Calculated properties

At the DFT (r2SCAN) level, an O atom (bonded to 2 Ga and 1 Zn; 3.89 Å from the defect) at interstitial H (charge +1; as a hydroxyl; nearest metals In at 2.8 Å, Zn at 2.9 Å, In at 3.0 Å, Zn at 3.0 Å and In at 3.1 Å) in InGaZnO4 in a low-density amorphous state at 5.24 g/cm³ (remark: such values missed their lab check; a learned potential made the glass; includes a lasting rearrangement of the glass) shows a quadrupole coupling C_Q of ¹⁷O of -6.05 MHz and a field-gradient asymmetry η of 0.68.